Calculated properties

crystal	space group	system	theory	remark	result
CuCdS2	P-4m2	at 4 GPa	GGA-PBE	-	electronic DOS in a window of about ±0.2 eV centered on the Fermi energy 0.734 states/eV per atom; Fermi velocity averaged over the Fermi surface 3.146 10⁵ m/s
Ga2InAsSb2	P3m1	-	revPBE	-	electronic DOS in a window of about ±0.2 eV centered on the Fermi energy 0.074 states/eV per atom
In$_{4}$C$_{2}$Ge	R3m, No. 160	-	r2SCAN+rVV10	doubtful: the k-mesh, or the interpolation on it, may be too coarse	electronic DOS in a window of about ±0.2 eV centered on the Fermi energy 0.268 states/eV per atom
Ag4CuPdIn2	Pmm2	-	r²SCAN	-	electronic DOS in a window of about ±0.2 eV centered on the Fermi energy 0.302 states/eV per atom
Zr$_{2}$N	P4$_{2}$/mnm, No. 136	(001) plane strained biaxially by -1.5%	GGA-PBEsol	-	electronic DOS in a window of about ±0.2 eV centered on the Fermi energy 0.519 states/eV per atom; strain-induced change in total energy 9.010 meV/atom; ⟨σ$_{∥}$⟩ (tension positive) -6.022 GPa
monoclinic cupric fluoride	-	-	GGA-PBE	not the ground state; doubtful	electronic DOS in a window of about ±0.2 eV centered on the Fermi energy 0.256 states/eV per atom; spin polarisation in the vicinity of the Fermi level -53.97 %
rutile ruthenium oxide	-	under uniaxial strain of -0.5% in the [001] direction	PW91	-	electronic DOS in a window of about ±0.2 eV centered on the Fermi energy 0.595 states/eV per atom; strain-induced change in total energy 0.340 meV/atom; longitudinal stress in uniaxial tension (+) or compression (−) -1.968 GPa
Hg$_{4}$Sb	R-3m, No. 166	-	PBE+D3(BJ)	-	electronic DOS in a window of about ±0.2 eV centered on the Fermi energy 0.372 states/eV per atom